DFT results

the second intermediate in the aqueous oxidation of the Ge-Si bond of GeH2(SiH3)-SiH3 (a cluster model of SiGe) by HO2⁻, 4 further explicit waters, etchant at 1 mol/L, multistep oxidation; at this point: with the bond broken and nothing in its place / B3LYP-D4/C-PCM / Ge-Si distance (bond to the leaving group): 4.131 Å